[r²SCAN] AlB2-type ZrB2 in P6/mmm, +3.6% uniaxial strain along [11-20]: wavenumber of the lowest-lying optical phonon at the Brillouin zone centre (negative if imaginary) = 429.1 1/cm
[PET-OMat-S (machine-learned potential)] rhombohedral Sc3HfRu8 in No. 160: wavenumber of the lowest-lying optical phonon at the Brillouin zone centre (negative if imaginary) = 71.14 1/cm